First-principles data

Task: estimate the r²SCAN result for a near-interfacial C_i defect in the SiO2-on-4H-SiC(1-100) structure (1.1 Å into amorphous SiO2 from interface 1, bonded to 1 C + 1 O at charge +2 and to 1 O at charge -2) (remark: one site in one model; one charge is only metastable; includes a wider rearrangement of the stack; its rebonding leaves an atom further out short of a bond; the same calculation in HSE06 missed its lab check).
Answer: transition level above valence band of 4H-SiC (+2/+1) -0.77 eV and transition level above valence band of 4H-SiC (-1/-2) 2.99 eV